DFT results

crystal	case	theory	remark	out-of-plane d33,f of a substrate-clamped film [pm/V]
polar orthorhombic HfO2 (space group 29) with cation-site Nd at 6.25% and compensating O vacancies on 1.56% of the O sublattice	biaxially strained (0%) (001) film, one Hf30Nd2O63 special quasi-random supercell, monodomain state, direction 1 the long axis and direction 3 the polar axis, with P measured from fluorite	r2SCAN	not checked against measurements	-3.62